Simulation summary

layered hexagonal (held flat) AlN with B on 16.7% of the cation sites, with the dopants filling adjacent basal planes in turn, stress-free, Al40B8N48 cell | r2SCAN+rVV10 | effective coordination number of Al: 3.9 | mean bond length of Al: 1.882 Å | effective coordination number of B: 3.2 | mean bond length of B: 1.554 Å | effective coordination number of N: 3.5 | mean bond length of N: 1.796 Å
Ru/o-Hf<sub>0.5</sub>Zr<sub>0.5</sub>O<sub>2</sub>/Ru stack in short circuit ((111)-oriented Pca2_1 film, (0001)-oriented metal), 6 cation planes thick, ordered alloy, hcp Ru strained to fit the film, abrupt single-domain model, polarization counted from cubic fluorite, with 1/4 O removed for each outermost cation at its top interface, polarized away from the top interface | RPBE on r2SCAN+rVV10 geometries (remark: not checked against measurements) | out-of-plane electric field in the film (negative if it opposes the polarization): 2.3 MV/cm